Relaxed structures from a DFT study of MoCl5 adsorbed on Si-terminated Mo3Si(110) precovered with 14.8 H per nm²

They can include metastable forms and reference structures, such as a clean host or a free molecule. Learned potentials proposed many of the starting structures, and made any amorphous part.

A slab (Cl5H20Mo49Si24), relaxed in rev-vdW-DF2 with the first 32 atoms held:
98
Lattice="11.9807 0 0 -3.9936 11.2955 0 0 0 25" pbc="T T F"
Si 5.99 0 6
Si 9.984 1.412 6
Si 1.997 2.824 6
Si 5.99 4.236 6
Si -1.997 5.648 6
Si 1.997 7.06 6
Si 5.99 8.472 6
Si -1.997 9.884 6
Mo 0.499 0.706 6.865
Mo 3.494 0.706 6.865
Mo -0.499 3.53 6.865
Mo 8.486 3.53 6.865
Mo 4.493 6.354 6.865
Mo 7.488 6.354 6.865
Mo 0.499 9.178 6.865
Mo 3.494 9.178 6.865
Mo 7.987 0.706 7.729
Mo 5.99 2.118 7.729
Mo 3.994 3.53 7.729
Mo 1.997 4.942 7.729
Mo 0 6.354 7.729
Mo -1.997 7.766 7.729
Mo 7.987 9.178 7.729
Mo 5.99 10.589 7.729
Mo 1.498 2.118 8.594
Mo 10.483 2.118 8.594
Mo 6.489 4.942 8.594
Mo 9.485 4.942 8.594
Mo 2.496 7.766 8.594
Mo 5.491 7.766 8.594
Mo -1.498 10.589 8.594
Mo 1.498 10.589 8.594
Si 8.012 2.842 9.399
Si -0.002 4.232 9.409
Si 3.994 5.654 9.421
Si 7.966 7.046 9.397
Si 0.005 8.447 9.45
Si 11.978 0.005 9.459
Si 3.992 1.438 9.451
Si 4 9.884 9.452
Mo 6.527 0.793 10.243
Mo -2.532 9.096 10.248
Mo 9.454 0.618 10.342
Mo 5.446 3.504 10.322
Mo 2.512 3.553 10.319
Mo -1.448 6.388 10.317
Mo 6.522 9.272 10.337
Mo 1.492 6.333 10.357
Mo 9.984 3.541 11.15
Mo 7.989 4.949 11.117
Mo 5.999 6.359 11.143
Mo 2.02 9.21 11.143
Mo 0.005 10.591 11.055
Mo 1.984 0.682 11.16
Mo -0.012 2.112 11.187
Mo 4.014 7.79 11.181
Mo 7.587 2.284 12.057
Mo 0.423 4.857 12.066
Mo 3.594 5.037 12.064
Mo 8.387 7.609 12.062
Mo 4.428 2.004 12.201
Mo -0.429 7.889 12.182
Mo 4.426 10.479 12.327
Mo 7.552 10.702 12.329
H 3.299 0.451 12.535
H 8.661 3.827 12.546
H 7.308 6.066 12.548
H 0.713 9.423 12.524
Si 6.114 0.182 12.574
H 0.675 1.001 12.564
H -0.626 3.29 12.563
H 4.605 6.588 12.56
H 3.297 8.88 12.568
Si -2.116 9.713 12.576
Si 9.834 1.338 12.787
Si 6.135 8.551 12.787
Si 2.145 2.976 12.887
Si 5.878 4.086 12.9
Si -1.909 5.813 12.879
Si 1.832 6.799 12.992
H 5.108 0.982 13.631
H -1.106 8.917 13.62
H 0.836 5.371 13.714
H 7.422 2.167 13.767
H 3.807 2.373 13.776
H 3.503 4.972 13.793
H 0.245 7.613 13.756
H 8.579 7.72 13.77
H 1.608 2.664 14.25
H 6.259 4.582 14.261
H 9.784 5.292 14.255
H 2.352 7.252 14.316
Mo 5.989 10.596 14.593
Cl 3.573 10.466 14.748
Cl -3.578 10.72 14.753
Cl 10.13 1.802 14.923
Cl 5.847 8.097 14.925
Cl 5.984 10.6 16.956

A slab (Cl5H20Mo49Si24), relaxed in rev-vdW-DF2 with the first 32 atoms held:
98
Lattice="11.9807 0 0 -3.9936 11.2955 0 0 0 25" pbc="T T F"
Si 5.99 0 6
Si 9.984 1.412 6
Si 1.997 2.824 6
Si 5.99 4.236 6
Si -1.997 5.648 6
Si 1.997 7.06 6
Si 5.99 8.472 6
Si -1.997 9.884 6
Mo 0.499 0.706 6.865
Mo 3.494 0.706 6.865
Mo -0.499 3.53 6.865
Mo 8.486 3.53 6.865
Mo 4.493 6.354 6.865
Mo 7.488 6.354 6.865
Mo 0.499 9.178 6.865
Mo 3.494 9.178 6.865
Mo 7.987 0.706 7.729
Mo 5.99 2.118 7.729
Mo 3.994 3.53 7.729
Mo 1.997 4.942 7.729
Mo 0 6.354 7.729
Mo -1.997 7.766 7.729
Mo 7.987 9.178 7.729
Mo 5.99 10.589 7.729
Mo 1.498 2.118 8.594
Mo 10.483 2.118 8.594
Mo 6.489 4.942 8.594
Mo 9.485 4.942 8.594
Mo 2.496 7.766 8.594
Mo 5.491 7.766 8.594
Mo -1.498 10.589 8.594
Mo 1.498 10.589 8.594
Si 3.973 1.423 9.424
Si 8.005 2.838 9.427
Si -0.004 4.217 9.417
Si 7.97 7.046 9.387
Si 11.977 0.001 9.453
Si 3.989 5.649 9.458
Si 0.003 8.439 9.456
Si 3.996 9.886 9.453
Mo -2.533 9.089 10.25
Mo 9.436 0.621 10.342
Mo 6.525 0.806 10.27
Mo 5.423 3.48 10.323
Mo 1.484 6.303 10.3
Mo -1.442 6.386 10.339
Mo 6.521 9.268 10.342
Mo 2.525 3.571 10.357
Mo -0.006 10.577 11.04
Mo 8.001 4.951 11.099
Mo 6.005 6.374 11.134
Mo 2.008 9.208 11.132
Mo 1.978 0.668 11.162
Mo -0.024 2.078 11.181
Mo 9.969 3.526 11.152
Mo 4.019 7.794 11.197
Mo 0.373 4.782 12.061
Mo 8.399 7.592 12.056
Mo 4.365 1.932 12.205
Mo 7.559 2.28 12.219
Mo -0.394 7.868 12.224
Mo 3.543 5.031 12.333
Mo 4.426 10.458 12.338
Mo 7.56 10.692 12.316
H 0.697 9.47 12.509
Si 6.102 0.151 12.579
H 3.206 0.41 12.58
H 0.675 1.001 12.568
H -0.667 3.25 12.569
H 8.722 3.814 12.557
H 7.29 6.024 12.558
H 4.651 6.617 12.555
H 3.288 8.893 12.575
Si -2.108 9.67 12.588
Si 5.847 4.068 12.661
Si 1.892 6.84 12.717
Si 9.844 1.318 12.796
Si 6.147 8.548 12.79
Si 2.052 2.962 12.926
Si -1.865 5.787 12.92
H 4.997 0.884 13.611
H 6.94 3.269 13.677
H 4.822 4.841 13.727
H 0.716 7.538 13.706
H -1.098 8.908 13.663
H 0.369 4.79 13.788
H 8.594 7.729 13.761
H 7.552 1.777 13.855
H 4.216 2.341 13.866
H 2.956 4.604 13.895
H 1.674 2.471 14.285
H 9.694 5.286 14.268
Mo 6.029 10.566 14.599
Cl -3.532 10.692 14.733
Cl 3.615 10.396 14.768
Cl 10.197 1.77 14.936
Cl 5.893 8.062 14.932
Cl 6.051 10.568 16.962

A slab (Cl5H20Mo49Si24, net moment 1 μB), relaxed in rev-vdW-DF2 with the first 32 atoms held:
98
Lattice="11.9807 0 0 -3.9936 11.2955 0 0 0 25" pbc="T T F"
Si 5.99 0 6
Si 9.984 1.412 6
Si 1.997 2.824 6
Si 5.99 4.236 6
Si -1.997 5.648 6
Si 1.997 7.06 6
Si 5.99 8.472 6
Si -1.997 9.884 6
Mo 0.499 0.706 6.865
Mo 3.494 0.706 6.865
Mo -0.499 3.53 6.865
Mo 8.486 3.53 6.865
Mo 4.493 6.354 6.865
Mo 7.488 6.354 6.865
Mo 0.499 9.178 6.865
Mo 3.494 9.178 6.865
Mo 7.987 0.706 7.729
Mo 5.99 2.118 7.729
Mo 3.994 3.53 7.729
Mo 1.997 4.942 7.729
Mo 0 6.354 7.729
Mo -1.997 7.766 7.729
Mo 7.987 9.178 7.729
Mo 5.99 10.589 7.729
Mo 1.498 2.118 8.594
Mo 10.483 2.118 8.594
Mo 6.489 4.942 8.594
Mo 9.485 4.942 8.594
Mo 2.496 7.766 8.594
Mo 5.491 7.766 8.594
Mo -1.498 10.589 8.594
Mo 1.498 10.589 8.594
Si 0.001 0 9.444
Si 3.993 1.418 9.381
Si 7.977 2.806 9.428
Si 3.989 5.658 9.443
Si 7.997 7.06 9.429
Si 4.005 9.891 9.388
Si -0.007 4.255 9.456
Si -0.01 8.459 9.462
Mo 6.531 0.751 10.319
Mo 5.447 3.481 10.298
Mo 2.51 3.619 10.331
Mo -2.559 9.085 10.315
Mo 6.551 9.238 10.317
Mo 9.471 0.682 10.353
Mo 1.445 6.291 10.367
Mo -1.438 6.406 10.365
Mo 2.008 0.738 11.084
Mo 0.008 2.147 11.142
Mo 9.952 3.496 11.12
Mo 7.968 4.942 11.058
Mo 6.001 6.392 11.136
Mo 4.007 7.801 11.127
Mo 1.986 9.214 11.12
Mo 0.029 10.593 11.124
Mo 4.386 1.931 12.043
Mo 4.398 10.504 12.057
Mo 7.516 2.216 12.207
Mo 3.598 5.037 12.21
Mo -0.4 7.926 12.21
Mo 7.619 10.678 12.189
Mo 0.337 4.936 12.296
Mo 8.482 7.581 12.259
H 3.259 0.429 12.535
H 0.644 0.992 12.514
H 7.279 6.062 12.543
H 4.607 6.666 12.536
H 3.297 8.941 12.525
H -0.606 3.266 12.565
Si 5.893 4.086 12.626
Si -1.994 9.79 12.583
Si 9.83 5.441 12.697
H 9.126 2.797 12.797
Si 2.16 2.922 12.833
Si 2.015 7.045 12.805
Si 6.055 8.615 12.805
Si 6.048 0.155 12.902
Si 9.849 1.04 13.056
H 6.959 3.331 13.635
H -3.131 10.437 13.598
H 4.75 4.715 13.669
H 4.758 10.94 13.738
H 7.393 1.636 13.824
H 4.434 2.033 13.769
H 3.019 5.085 13.823
H 7.117 10.977 13.812
H 1.712 2.535 14.206
H 2.298 7.454 14.214
H 5.742 8.186 14.208
H 1.877 10.994 14.317
H 10.121 1.649 14.388
Mo -1.348 6.619 14.616
Cl 8.54 7.843 14.72
Cl -0.06 8.645 14.65
Cl 0.495 5.043 14.771
Cl 9.196 4.609 14.864
Cl -1.292 6.722 16.967

A slab (Cl5H20Mo49Si24, net moment 1 μB), relaxed in rev-vdW-DF2 with the first 32 atoms held:
98
Lattice="11.9807 0 0 -3.9936 11.2955 0 0 0 25" pbc="T T F"
Si 5.99 0 6
Si 9.984 1.412 6
Si 1.997 2.824 6
Si 5.99 4.236 6
Si -1.997 5.648 6
Si 1.997 7.06 6
Si 5.99 8.472 6
Si -1.997 9.884 6
Mo 0.499 0.706 6.865
Mo 3.494 0.706 6.865
Mo -0.499 3.53 6.865
Mo 8.486 3.53 6.865
Mo 4.493 6.354 6.865
Mo 7.488 6.354 6.865
Mo 0.499 9.178 6.865
Mo 3.494 9.178 6.865
Mo 7.987 0.706 7.729
Mo 5.99 2.118 7.729
Mo 3.994 3.53 7.729
Mo 1.997 4.942 7.729
Mo 0 6.354 7.729
Mo -1.997 7.766 7.729
Mo 7.987 9.178 7.729
Mo 5.99 10.589 7.729
Mo 1.498 2.118 8.594
Mo 10.483 2.118 8.594
Mo 6.489 4.942 8.594
Mo 9.485 4.942 8.594
Mo 2.496 7.766 8.594
Mo 5.491 7.766 8.594
Mo -1.498 10.589 8.594
Mo 1.498 10.589 8.594
Si 11.979 -0.001 9.428
Si 3.99 1.407 9.444
Si 0.013 4.24 9.402
Si 3.995 5.645 9.438
Si 7.984 7.061 9.395
Si -0.01 8.449 9.43
Si 7.982 2.829 9.462
Si 3.993 9.9 9.452
Mo 6.553 0.784 10.33
Mo 5.421 3.444 10.32
Mo 2.545 3.58 10.323
Mo 1.485 6.324 10.324
Mo -1.465 6.391 10.313
Mo -2.531 9.121 10.288
Mo 6.501 9.255 10.329
Mo 9.425 0.651 10.352
Mo 0.02 2.126 11.124
Mo 9.996 3.547 11.12
Mo 7.994 4.956 11.139
Mo 5.998 6.386 11.094
Mo 1.995 9.145 11.116
Mo -0.023 10.572 11.081
Mo 2.003 0.705 11.17
Mo 4.01 7.783 11.15
Mo 0.407 4.843 12.062
Mo 8.38 7.591 12.059
Mo 3.595 5.035 12.21
Mo -0.474 7.871 12.181
Mo 7.577 10.689 12.15
Mo 4.456 1.945 12.273
Mo 7.553 2.269 12.277
Mo 4.374 10.587 12.293
H -0.683 3.297 12.524
H 8.723 3.769 12.507
H 3.354 8.94 12.55
H 0.721 9.323 12.517
H 3.312 0.402 12.571
H 0.609 1.006 12.556
Si 5.931 4.135 12.605
H 7.245 6.085 12.56
H 4.596 6.647 12.554
Si 1.946 11.218 12.586
Si -2.188 9.71 12.7
Si 10.004 1.34 12.817
Si 2.03 2.998 12.844
Si 6.158 8.584 12.849
Si -1.901 5.799 12.894
Si 1.858 6.881 12.897
H 4.774 4.817 13.63
H -1.067 8.869 13.64
H 0.535 4.97 13.784
H 8.395 7.682 13.784
H 3.127 5.083 13.864
H -0.282 7.493 13.851
H 7.296 10.553 13.852
H 10.304 1.817 14.202
H 1.746 2.503 14.227
H 2.205 7.406 14.249
H 5.72 8.185 14.221
H 9.777 5.291 14.268
Mo 6.572 0.858 14.68
Cl 4.506 2.143 14.744
Cl 7.871 2.875 14.746
Cl 4.496 10.657 14.78
Cl 1.176 10.179 14.944
Cl 6.615 0.931 17.024

A slab (Cl5H20Mo49Si24), relaxed in rev-vdW-DF2 with the first 32 atoms held:
98
Lattice="11.9807 0 0 -3.9936 11.2955 0 0 0 25" pbc="T T F"
Si 5.99 0 6
Si 9.984 1.412 6
Si 1.997 2.824 6
Si 5.99 4.236 6
Si -1.997 5.648 6
Si 1.997 7.06 6
Si 5.99 8.472 6
Si -1.997 9.884 6
Mo 0.499 0.706 6.865
Mo 3.494 0.706 6.865
Mo -0.499 3.53 6.865
Mo 8.486 3.53 6.865
Mo 4.493 6.354 6.865
Mo 7.488 6.354 6.865
Mo 0.499 9.178 6.865
Mo 3.494 9.178 6.865
Mo 7.987 0.706 7.729
Mo 5.99 2.118 7.729
Mo 3.994 3.53 7.729
Mo 1.997 4.942 7.729
Mo 0 6.354 7.729
Mo -1.997 7.766 7.729
Mo 7.987 9.178 7.729
Mo 5.99 10.589 7.729
Mo 1.498 2.118 8.594
Mo 10.483 2.118 8.594
Mo 6.489 4.942 8.594
Mo 9.485 4.942 8.594
Mo 2.496 7.766 8.594
Mo 5.491 7.766 8.594
Mo -1.498 10.589 8.594
Mo 1.498 10.589 8.594
Si 8.012 2.842 9.399
Si -0.002 4.232 9.409
Si 3.994 5.654 9.42
Si 7.966 7.046 9.396
Si 0.005 8.447 9.45
Si 11.978 0.005 9.459
Si 3.992 1.438 9.451
Si 4.001 9.884 9.453
Mo 6.528 0.793 10.243
Mo -2.532 9.096 10.248
Mo 9.454 0.618 10.342
Mo 5.446 3.504 10.322
Mo 2.512 3.552 10.318
Mo -1.449 6.388 10.317
Mo 6.523 9.272 10.337
Mo 1.492 6.334 10.357
Mo 7.989 4.948 11.117
Mo 5.999 6.359 11.143
Mo 2.02 9.209 11.142
Mo 0.006 10.591 11.055
Mo 1.984 0.681 11.16
Mo -0.011 2.112 11.187
Mo 9.984 3.541 11.151
Mo 4.014 7.79 11.18
Mo 7.587 2.283 12.058
Mo 0.423 4.857 12.066
Mo 3.594 5.036 12.063
Mo 8.387 7.609 12.06
Mo 4.428 2.003 12.2
Mo -0.429 7.888 12.181
Mo 4.426 10.478 12.329
Mo 7.551 10.701 12.328
H 3.3 0.45 12.535
H 8.66 3.827 12.546
H 7.308 6.065 12.547
H 0.71 9.424 12.523
Si 6.114 0.182 12.574
H 0.676 1 12.564
H -0.625 3.289 12.564
H 4.604 6.588 12.559
H 3.297 8.879 12.568
Si -2.116 9.712 12.577
Si 9.834 1.337 12.788
Si 6.135 8.55 12.787
Si 2.146 2.977 12.888
Si 5.878 4.085 12.9
Si -1.91 5.812 12.88
Si 1.831 6.797 12.994
H 5.108 0.984 13.631
H -1.107 8.914 13.622
H 0.837 5.37 13.714
H 7.421 2.165 13.767
H 3.803 2.369 13.775
H 3.501 4.97 13.792
H 0.254 7.611 13.752
H 8.577 7.722 13.769
H 1.607 2.666 14.25
H 6.259 4.581 14.261
H 9.781 5.292 14.256
H 2.355 7.249 14.316
Mo 5.991 10.593 14.594
Cl 3.576 10.465 14.75
Cl -3.576 10.718 14.752
Cl 10.13 1.798 14.925
Cl 5.848 8.093 14.924
Cl 5.989 10.595 16.957

A slab (H20Mo48Si24), relaxed in rev-vdW-DF2 with the first 32 atoms held:
92
Lattice="11.9807 0 0 -3.9936 11.2955 0 0 0 25" pbc="T T F"
Si 5.99 0 6
Si 9.984 1.412 6
Si 1.997 2.824 6
Si 5.99 4.236 6
Si -1.997 5.648 6
Si 1.997 7.06 6
Si 5.99 8.472 6
Si -1.997 9.884 6
Mo 0.499 0.706 6.865
Mo 3.494 0.706 6.865
Mo -0.499 3.53 6.865
Mo 8.486 3.53 6.865
Mo 4.493 6.354 6.865
Mo 7.488 6.354 6.865
Mo 0.499 9.178 6.865
Mo 3.494 9.178 6.865
Mo 7.987 0.706 7.729
Mo 5.99 2.118 7.729
Mo 3.994 3.53 7.729
Mo 1.997 4.942 7.729
Mo 0 6.354 7.729
Mo -1.997 7.766 7.729
Mo 7.987 9.178 7.729
Mo 5.99 10.589 7.729
Mo 1.498 2.118 8.594
Mo 10.483 2.118 8.594
Mo 6.489 4.942 8.594
Mo 9.485 4.942 8.594
Mo 2.496 7.766 8.594
Mo 5.491 7.766 8.594
Mo -1.498 10.589 8.594
Mo 1.498 10.589 8.594
Si 0.012 0.011 9.441
Si 3.994 1.428 9.445
Si 7.99 2.835 9.419
Si -0.002 4.24 9.402
Si 3.994 5.644 9.412
Si 7.987 7.052 9.418
Si 0.002 8.458 9.443
Si 3.985 9.877 9.435
Mo 9.418 0.638 10.308
Mo 6.511 0.795 10.302
Mo 5.458 3.485 10.331
Mo 2.528 3.56 10.309
Mo 1.473 6.323 10.341
Mo -1.463 6.406 10.324
Mo -2.515 9.091 10.305
Mo 6.558 9.253 10.305
Mo 0.008 2.131 11.143
Mo 9.992 3.543 11.136
Mo 7.989 4.947 11.15
Mo 5.99 6.353 11.132
Mo 3.994 7.767 11.134
Mo 2.008 9.192 11.149
Mo 0.005 10.59 11.073
Mo 1.996 0.695 11.164
Mo 7.621 2.282 12.137
Mo 0.421 4.841 12.065
Mo 3.589 5.047 12.067
Mo 8.35 7.607 12.141
Mo 4.454 10.489 12.123
Mo 7.525 10.691 12.119
Mo 4.44 1.985 12.221
Mo -0.44 7.904 12.203
H 0.669 0.993 12.524
H 4.628 6.574 12.548
H 3.314 8.887 12.524
H 0.69 9.427 12.541
H 3.32 0.449 12.551
H -0.651 3.301 12.554
H 8.681 3.851 12.565
H 7.287 6.04 12.566
Si 6.203 0.16 12.703
Si 9.87 1.267 12.726
Si 6.1 8.623 12.727
Si -2.205 9.73 12.7
Si 2.144 2.987 12.868
Si 5.874 4.072 12.903
Si -1.903 5.827 12.883
Si 1.832 6.802 12.953
H 5.044 0.964 13.638
H -1.044 8.933 13.622
H 0.814 5.333 13.713
H 3.469 4.959 13.792
H 7.481 2.309 13.858
H 4.19 2.393 13.874
H -0.133 7.552 13.86
H 8.503 7.573 13.862
H 1.691 2.643 14.254
H 6.189 4.593 14.27
H 9.856 5.279 14.26
H 2.261 7.28 14.3
